Calculated properties

crystal & space group & system & functional & remark & result \\
\hline
Mo(CO)6 adsorbed on hydroxylated monoclinic HfO2(-111), with 2.3 terminal OH, 2.3 bridging OH and 2.3 H2O per nm² & - & coverage 0.76 per nm², intact & HSE06-D3//r²SCAN+rVV10 & not checked against measurements & E$_{ad}$ (negative values indicate attraction to the surface) -0.76 eV \\
compressively strained SiO$_{2}$/Si(001) (1.5% biaxial) & - & Si atom (bonded to 1 H at 1.46 Å, 1 O at 1.64 Å and 2 Si at 2.32 to 2.34 Å; 0.7 Å into the Si from the interface) in a stack & HSE06 & one small model of the interface & IAO-derived net atomic charge q(Si) in the ground state 0.70 e \\
P21/c Hf$_{0.5}$Zr$_{0.5}$O$_{2}$ with 6.25% of the cations replaced by Y, charge-balanced by O vacancies at 1.56% site concentration & - & zero external stress, random alloy modelled by one Hf$_{15}$Zr$_{15}$Y$_{2}$O$_{63}$ SQS & r2SCAN & - & shortest lattice parameter of the pseudocubic cell 5.168 angstrom; second-longest pseudocubic lattice parameter 5.209 angstrom; maximum pseudocubic lattice parameter 5.336 angstrom \\
NH$_{3}$* → NH$_{2}$* + H* on Al/Rh-terminated RhAl(110) & - & - & optB88-vdW//rev-vdW-DF2 & the same calculation in rev-vdW-DF2 missed its lab check & activation energy from the adsorbed reactant 1.10 eV; TS energy vs. gas-phase reactant 0.25 eV \\
H$_{12}$Si$_{108}$ model of a-Si:H with 10% H & - & reaction Si-Si + H2 → Si-H + H-Si of one molecule with one Si-Si bond, cleaving one typical 2.44 Å bond, attacked Si 4-fold and leaving Si 4-fold coordinated by Si, angles to the bond at the leaving atom 99°, 107° and 132° & transition-state theory on r²SCAN+rVV10 & not checked against measurements; a learned potential made the glass; other bonds change too; some cells of the glass have a lower form; may be several orders of magnitude too high; the highest of 4 saddles; rough, as the saddle's unstable mode wasn't resolved; no tunnelling or back reaction & log₁₀ of the pseudo-first-order rate constant per bond in s⁻¹, in equilibrium with gas at 1 bar and 25 °C -32.6 \\
atomistic model 4 of SiO$_{2}$ on the basal planes of 4H-SiC & - & C atom (bonded to 1 C at 1.64 Å and 3 Si at 1.92 to 1.94 Å; 2.1 Å from the defect's centre; 1.3 Å into the 4H-SiC from the interface at the Si face (0001) of 4H-SiC) at a C dangling bond (backed by three C, a C on a Si site of the top layer) with added Cl (charge 0; at the interface at the Si face (0001) of 4H-SiC) in a stack & PBEsol ΔSCF on HSE06 geometries & atoms' shifts narrowly missed their lab check; one small model of the interface & C 1s CLS vs. the same atom with the defect absent 0.14 eV; C 1s binding-energy shift excluding final-state screening, vs. the same atom with no defect 0.19 eV; final-state contribution to the C 1s core-level shift relative to the same atom without the defect -0.05 eV \\
TiN(111) slab capped by a complete O plane in place of the next N plane, with one O–H bond per three capping O atoms & - & C atom (bonded to 3 C) of intact adsorbed benzaldehyde, surface coverage 1.08 nm⁻² & r²SCAN+rVV10 & an idealized termination; a bond of the surface opens & minimum bond distance r$_{min}$(C–C) 1.40 angstrom; maximum C–C bond length 1.46 angstrom; vertical offset Δz from the highest non-H atom of the pre-adsorption surface 2.9 angstrom \\
amorphous indium gallium zinc oxide with an atomic ratio of In:Ga:Zn = 2:1:1 & - & In atom (bonded to 6 O; 3.44 Å from the defect) at interstitial H (charge -1; as a hydroxyl; nearest metals Zn at 2.3 Å, In at 2.6 Å, In at 2.7 Å, In at 3.0 Å and In at 3.0 Å) & r2SCAN & not checked against measurements; a learned potential made the glass; it may ionize in a larger cell; metals trap two of the electrons, and in HSE06 such forms are almost never as stable as charge +1; without the cell's charged background, about 0.2 eV higher per unit of positive charge; with the core hole its sign may differ & initial-state In 1s binding energy relative to the average for indium in the defect-free film -0.18 eV; In 1s binding energy shift in the initial-state approximation, relative to the same atom without the defect -0.14 eV \\
SnO2 & P42/mnm & slip by [001] on (010), between atomic planes 0.92 Å apart & PBEsol on r²SCAN geometries & not checked against measurements & γ$_{us}$ (normal and lateral relaxation) 2414 mJ/m² \\
Ta dopant on the Ga sublattice at the (10$\bar{1}$0)-plane 180° domain wall in wurtzite GaN & - & IDB* zigzag wall, q = +2, 99 Å² of wall per defect & PBEsol on r²SCAN+rVV10 geometries & not checked against measurements; uncorrected for its images' field, which can attract the wall & energy of attraction between the defect and the domain wall (negative if they repel) 0.199 eV; magnitude of ΔE between the domains on either side of the wall 0.000 eV \\
polar o-Hf$_{0.5}$Zr$_{0.5}$O$_{2}$ with 3.12% of the cations replaced by Ba and 1.56% of the O sites left vacant as compensation & - & fully relaxed, one Zr$_{16}$Hf$_{15}$BaO$_{63}$ special quasirandom structure (SQS), single-domain, x_1 along the long axis and x_3 along P, with P referenced to fluorite & r²SCAN+rVV10 & not checked against measurements & stiffness coefficient C11 371 GPa; stiffness coefficient C22 364 GPa; stiffness coefficient C33 366 GPa; stiffness coefficient C23 119 GPa; stiffness coefficient C13 109 GPa; stiffness coefficient C12 139 GPa \\
dissociation of adsorbed Al(CH$_{3}$)$_{2}$Cl into adsorbed Al(CH$_{3}$)$_{2}$ and Cl on Mo(110) & - & - & harmonic transition-state theory on r²SCAN+rVV10//rev-vdW-DF2 & the same calculation in rev-vdW-DF2 missed its lab check on barriers; it probably has a faster way to split & log10 of the forward rate constant in s⁻¹ at 200 °C 12.5; log10 of the forward rate constant in s⁻¹ at 300 °C 12.6; log10 of the forward rate constant in s⁻¹ at 400 °C 12.6; log10 of the site-normalized backward rate constant in s⁻¹ at unit coverages, 300 °C 8.3; log10 of the reaction probability per gas-surface collision at 300 °C 0.0 \\
epitaxial Fe strained to the in-plane lattice of Au(110) & - & - & r²SCAN+rVV10 & this method missed its lab check on wetting; two layers have merged into one denser, buckled layer; includes a change of the substrate itself; a form with a torn or sheared substrate is lower & layer 2 addition energy per atom, relative to the equilibrium bulk metal 0.79 eV \\
gas-phase reaction CH3NNH → CH3NN + H & - & - & a collision-limit estimate on PBE0-D3(BJ) with Lindemann falloff & not checked against measurements & common logarithm of an upper bound to k in s⁻¹ at 300 °C, N$_{2}$ bath gas at 100 Pa -9.0 \\
amorphous In-Ga-Zn oxide (In:Ga:Zn = 2:2:1) & - & O atom (bonded to 1 In and 2 Ga at 1.85 to 2.09 Å), defect-free, quenched sample 5 & r2SCAN & such values missed their lab check; a learned potential made the glass & nuclear quadrupole coupling constant C_Q of ¹⁷O 5.69 MHz; η$_{Q}$ 0.28 \\
ZnInGaO$_{4}$ (indium gallium zinc oxide) & R3m & Na$_\text{In}$ defect, ordered structure, charge state -2, phonon-carrier scattering neglected, defect concentration 1×10²⁰ cm⁻³, directionally averaged & r²SCAN + T-matrix and Boltzmann transport & this method missed its lab check on dopants that give free carriers; the defect's scattering is probably a little low; the change in the bonds probably reaches beyond the atoms calculated; the real, disordered material conducts heat much less well & lattice thermal conductivity κ$_{L}$ at 300 K for a boundary mean free path of 20 nm 5.12 W/(m·K); lattice thermal conductivity κ$_{L}$ at 300 K for a boundary mean free path of 100 nm 8.80 W/(m·K); lattice thermal conductivity κ$_{L}$ at 300 K for a boundary mean free path of 1000 nm 14.7 W/(m·K) \\
α-cristobalite SiO2(101) with 4.9 single silanols per nm² & - & Hf atom (in C6H21HfN3O4Ta; bonded to 3 N and O) of the adsorbed product of the step Ta-O-H* + Hf(NMe2)4 → Ta-O-Hf(NMe2)3* + HNMe2 (earlier: TaCl5 binds at O-H and loses Cl as HCl, then H2O replaces the grafted group's Cl with OH, releasing HCl (four times)), coverage 0.61 per nm² & r²SCAN on r²SCAN+rVV10 geometries & the product may have lower forms & Hf Bader charge (ground state) 2.35 e; Bader charge on core-ionised Hf, counting the hole's positive charge 2.37 e; screening electrons gained by the adsorbate with the core hole (Bader count, which overstates charge transfer) 0.09 \\
CH$_{3}$N(a) → CH$_{3}$(a) + N(a) on the Al-terminated (110) face of Al$_{3}$Ta & - & - & harmonic transition-state theory on optB88-vdW//rev-vdW-DF2 & the same calculation in rev-vdW-DF2 missed its lab check on barriers & log10 of the forward rate constant in s⁻¹ at 200 °C -6.9; log10 of the forward rate constant in s⁻¹ at 300 °C -3.3; log10 of the forward rate constant in s⁻¹ at 400 °C -0.7; log10 of the site-normalized backward rate constant in s⁻¹ at unit coverages, 300 °C -3.2 \\
RuAl (ruthenium aluminide) & Pm$\bar{3}$m & isolated 2.95 nm thick (110) slab, 14 atomic layers thick, top surface covered by an ordered oxygen overlayer at 7.9 atoms nm⁻² & r2SCAN & magnetic here, unlike the bulk, perhaps spuriously & O height above the topmost atom of the film 0.87 angstrom; shortest O–Al adsorbate–substrate distance 1.80 angstrom; shortest O–Ru adsorbate–substrate distance 2.15 angstrom \\
gaseous Hf(OMe)⁺ & - & cation of: methoxohafnium & ωB97M-V//ωB97X-D3(BJ) & - & spin multiplicity of the ground state 1 \\
wz-GaN with a cation-site Sc concentration of 16.7% & - & (0001) film, -2% epitaxial strain, one Ga$_{40}$Sc$_{8}$N$_{48}$ SQS supercell & r2SCAN & the same calculation in HSE06 missed its lab check & computed band gap E$_{g}$ (counting any defect levels) 2.86 eV \\
gas-phase dissociative ionization e⁻ + Mo(MeCp)(CO) → Mo(CO) + MeCp⁺ + 2 e⁻ & - & - & r²SCAN-D4//ωB97X-D3(BJ) & not checked against measurements; a ground state's spin is unsure & 0 K thermochemical threshold energy 11.63 eV \\
InAs (F-43m) with Cd on 3.12% of the In sites (5.6×10²⁰ cm⁻³) & - & periodic array of neutral dopants, at the undoped r2SCAN+rVV10 lattice, no spin-orbit coupling & HSE06 on r²SCAN geometries & this method missed its lab check & computed doped-minus-undoped band gap difference using the host-like band edges -0.015 eV \\
the gas-phase abstraction MoF5 + CH3 → MoF4 + CH3F & - & - & transition-state theory with Eckart tunneling on ωB97M-V//ωB97X-D3(BJ) & not checked against measurements & log₁₀[k$_{∞}$(100 °C)/(cm³ molec⁻¹ s⁻¹)] -17.9; log₁₀[k$_{∞}$(200 °C)/(cm³ molec⁻¹ s⁻¹)] -16.8; log₁₀[k$_{∞}$(300 °C)/(cm³ molec⁻¹ s⁻¹)] -16.0; log₁₀[k$_{∞}$(400 °C)/(cm³ molec⁻¹ s⁻¹)] -15.4 \\
rutile cell of 8 TiO$_{2}$ formula units in which 3 Ga and 3 Ta occupy Ti sites & - & one quasi-random arrangement, cell and ions relaxed, Imm2, parent rutile cell axes chosen with a ≤ b & r²SCAN+rVV10 & not checked against measurements & a-axis lattice constant 4.626 angstrom; lattice parameter b 4.626 angstrom; lattice parameter c 3.007 angstrom; volume per formula unit 32.17 Å³; maximum deviation of the cell angles from 90° 0.5 ° \\
Al (aluminum) & Fm$\bar{3}$m & isolated 1.2 nm thick (100) slab, number of atomic layers: 6, T: 300 K, transport axis: [001] & PBEsol on rescaled r²SCAN geometries & not checked against measurements & G$_{ball}$/W 23.4 G₀/nm; G$_{ballistic}$/A 1.50 ×10¹⁵ S/m²; ballistic conductance per unit area normalised by its bulk value 0.971; conductivity ratio σ/σ$_{bulk}$ assuming equal, constant relaxation times 0.911 \\
adsorbate-free W (110) facet & - & N atom (in C8H22MoN4; bonded to 2 C and Mo, and to W of the surface; N-C 1.45 to 1.47 Å, N-Mo 2.20 Å, N-surface W 2.12 Å) of reacted Mo(NMe2)4 (split into C8H22MoN4 (on W) and 2 × H (on W)), surface coverage 0.88 nm⁻² & r²SCAN ΔSCF on r²SCAN+rVV10 geometries & not checked against measurements; other products may be lower & core-level N 1s binding-energy shift (relative to N bonded to 2 C and Mo in gaseous Mo(NMe2)4, after adding the adsorbate-free surface's work function) 0.48 eV; initial-state part of the N 1s shift (relative to N bonded to 2 C and Mo in gaseous Mo(NMe2)4, after adding the adsorbate-free surface's work function) 2.79 eV; final-state (screening) part of the N 1s shift (relative to N bonded to 2 C and Mo in gaseous Mo(NMe2)4, after adding the adsorbate-free surface's work function) -2.31 eV \\
the aqueous cleavage of the Si-N bond of Si(NH2)3-NH2 (a cluster model of silicon nitride) by acid hydrolysis with H3O⁺ & - & 3 further explicit waters, etchant at 1 mol/L, associative path & ωB97M-V/SMD//B3LYP-D4 & this method missed its lab check; ωB97M-V's Si-N barriers are far below those from measured etch rates & gas-phase electronic energy component of the Gibbs free energy of activation at 25 °C 20.2 kJ mol⁻¹; continuum solvation contribution to the Gibbs energy of activation at 25 °C 36.1 kJ mol⁻¹; zero-point energy contribution to the Gibbs free energy of activation at 25 °C -12.9 kJ mol⁻¹; ΔH$_{therm}$ contribution to ΔG‡(25 °C) 2.7 kJ mol⁻¹; contribution of the entropy of activation to ΔG‡ at 25 °C (−TΔS‡) -7.1 kJ mol⁻¹ \\
Mo + In system (two neutral atoms in free space) & - & lowest state found, impact parameter b = 0, vs. E$_{cm}$ & scalar-relativistic r²SCAN & not checked against measurements & distance of closest approach r$_{0}$ at E = 1000 eV 0.700 angstrom; distance of closest approach r$_{0}$ at E = 3000 eV 0.498 angstrom \\
reaction Ni(iPr-dad)2(g) + 6 Al(CH3)2Cl(g) → NiAl3(s) + 3 Al(CH3)Cl2(g) + 6 CH3CCH(g) + 3/2 C2H2(g) + 4 HCN(g) + 14 H2(g) & - & iPr-dad: 1,4-diisopropyl-1,4-diazabutadiene & r²SCAN+rVV10//rev-vdW-DF2 & this method missed its lab check, putting depositions too far uphill & E$_{elec}$(products) − E$_{elec}$(reactants) 28.06 eV; Gibbs free energy change at 200 °C for gaseous reactants and products each at 1 bar 10.82 eV; Gibbs free energy change at 300 °C for gaseous reactants and products each at 1 bar 7.94 eV; Gibbs free energy change at 400 °C for gaseous reactants and products each at 1 bar 5.03 eV \\
gas-phase dissociative ionization e⁻ + InMe3(NCMe) → InMe2(NCMe) + CH3⁺ + 2 e⁻ & - & NCMe: acetonitrile & r²SCAN-D4//ωB97X-D3(BJ) & not checked against measurements & 0 K thermochemical threshold energy 12.66 eV \\
interstitial B at the coincidence interface of C54 TiSi2(001) with Ti-terminated TiN(111) & - & most stable interstitial site, one solute atom per 1.38 nm², matched at 7:19 surface cells, rotated by 4.2°, TiN strained by -3.1% and -3.6%, with a the shortest axis and c the longest & r2SCAN & not checked against measurements; an idealized interface, with no sites tried inside the TiN; may not be fully relaxed; the host has moments that may be an artifact; the interface was relaxed in a higher electronic state & ΔE for moving the solute from an interstitial site in bulk TiSi$_{2}$ to the segregation site (negative = downhill) -1.21 eV \\